Formula & Space group & Functional & Formation energy [eV/atom] \\
\hline
Na$_2$ThUN$_4$ & No. 10 & r²SCAN & -1.2 \\